{"compound": "monoclinic Na6CdGe2", "space_group": "C2/m", "method": "r²SCAN", "σ_abs/V for a small spherical nanoparticle in water at λ = 400–700 nm [μm²/μm³]": 17, "σ_abs/V for a small spherical nanoparticle in water at λ = 700–1350 nm [μm²/μm³]": 3.6}
{"compound": "Nb2V3Pt", "space_group": "P63/mmc", "method": "r²SCAN", "σ_abs/V for a small spherical nanoparticle in water at λ = 400–700 nm [μm²/μm³]": 11, "σ_abs/V for a small spherical nanoparticle in water at λ = 700–1350 nm [μm²/μm³]": 3.5}
{"compound": "hexagonal Nb3Se3S", "space_group": "P63/m", "method": "r²SCAN", "σ_abs/V for a small spherical nanoparticle in water at λ = 400–700 nm [μm²/μm³]": 14, "σ_abs/V for a small spherical nanoparticle in water at λ = 700–1350 nm [μm²/μm³]": 4.4}
{"compound": "Mg4IrAg3", "space_group": "P4/mmm", "method": "r²SCAN", "σ_abs/V for a small spherical nanoparticle in water at λ = 400–700 nm [μm²/μm³]": 18, "σ_abs/V for a small spherical nanoparticle in water at λ = 700–1350 nm [μm²/μm³]": 3.2}
{"compound": "orthorhombic CoB", "space_group": "Pnma", "method": "r²SCAN", "σ_abs/V for a small spherical nanoparticle in water at λ = 400–700 nm [μm²/μm³]": 16, "σ_abs/V for a small spherical nanoparticle in water at λ = 700–1350 nm [μm²/μm³]": 2.9}
{"compound": "orthorhombic Fr2Rh3O4", "space_group": "Fmmm", "method": "r²SCAN", "σ_abs/V for a small spherical nanoparticle in water at λ = 400–700 nm [μm²/μm³]": 15, "σ_abs/V for a small spherical nanoparticle in water at λ = 700–1350 nm [μm²/μm³]": 17}
{"compound": "tetragonal YIr2Ga2", "space_group": "I4/mmm", "method": "r²SCAN", "σ_abs/V for a small spherical nanoparticle in water at λ = 400–700 nm [μm²/μm³]": 18, "σ_abs/V for a small spherical nanoparticle in water at λ = 700–1350 nm [μm²/μm³]": 6.8}
{"compound": "Fe2RuGe", "space_group": "F-43m", "method": "r²SCAN", "σ_abs/V for a small spherical nanoparticle in water at λ = 400–700 nm [μm²/μm³]": 13, "σ_abs/V for a small spherical nanoparticle in water at λ = 700–1350 nm [μm²/μm³]": 4.4}
{"compound": "Nb6VRu5", "space_group": "Cmmm", "method": "r²SCAN", "σ_abs/V for a small spherical nanoparticle in water at λ = 400–700 nm [μm²/μm³]": 8.5, "σ_abs/V for a small spherical nanoparticle in water at λ = 700–1350 nm [μm²/μm³]": 3.4}
{"compound": "Y2Pd5Ag", "space_group": "Pbam", "method": "r²SCAN", "σ_abs/V for a small spherical nanoparticle in water at λ = 400–700 nm [μm²/μm³]": 9.9, "σ_abs/V for a small spherical nanoparticle in water at λ = 700–1350 nm [μm²/μm³]": 2.7}
{"compound": "cubic Ba4AgBi3O12", "space_group": "Im-3m", "method": "r²SCAN", "σ_abs/V for a small spherical nanoparticle in water at λ = 400–700 nm [μm²/μm³]": 13, "σ_abs/V for a small spherical nanoparticle in water at λ = 700–1350 nm [μm²/μm³]": 10}
{"compound": "tetragonal TaNb2B2", "space_group": "P4/mbm", "method": "r²SCAN", "σ_abs/V for a small spherical nanoparticle in water at λ = 400–700 nm [μm²/μm³]": 12, "σ_abs/V for a small spherical nanoparticle in water at λ = 700–1350 nm [μm²/μm³]": 4.6}